Calculated properties

When the reaction SiHCl(g) → SiHCl* (addition to dangling bonds; the Si atom bridges the two sites) at the two atoms of one dimer (bare Ge and bare Ge) on 2×1-reconstructed Si(001), otherwise H-terminated (A = 2.36 nm² per surface cell) is calculated with HSE06-D3(BJ)//r²SCAN+rVV10 (remark: r2SCAN+rVV10 missed its lab check on barriers; a barrierless path may exist; other bonds change too), the reverse activation energy is 0.32 eV.
We ran HSE06-D3(BJ)//r²SCAN+rVV10 with a ωB97M-V cluster correction on the etch step (*O)SnF3 + HF(g) + H2O(g) → *OH + H2O(g) + SnF4(g) (HF breaking the last Sn-O back bond, with H2O as the proton's relay; once the site has reacted with 2 HF; Sn in place of the reacting Si atom; the site also has a dative bond to *OH) on (101) surface of α-cristobalite SiO2 with a single-silanol density of 4.9 nm⁻² (simulation cell of 1.63 nm²) (remark: r2SCAN+rVV10 missed its lab check on barriers; a barrierless path may exist; a higher saddle may lie on the way; other bonds change too; the saddle covers only a later part of the step; the saddle covers only part of the step) and found that its reverse activation barrier with respect to the adsorbed final state is 0.51 eV.
We ran RPBE//r²SCAN+rVV10 on the reaction H* + H* → H2(g) (recombinative desorption) at neighbouring atoms of two dimers in one row (Si-H and Si-H) on otherwise clean Si(001)-2×1, calculated in a cell of four dimers (A = 1.18 nm² per surface cell) (remark: r2SCAN+rVV10 missed its lab check on barriers; a bare dimer is flat rather than buckled in some state; a state with two lone dangling bonds may have a lower, spin-polarized form; an unconfirmed saddle; its electronic state is in doubt) and found that its Eb,rev referenced to the adsorbed products is 0.15 eV.